| Formula | Symmetry | Functional | ΔE_hull [meV atom⁻¹] | Atomisation energy per atom [eV atom⁻¹] | Crystallographic density Dx [g cm⁻³] |
|---|---|---|---|---|---|
| MnGaAlSe₄ | I-4, #82 | r²SCAN+rVV10 | 1 | 3.89 | 4.49 |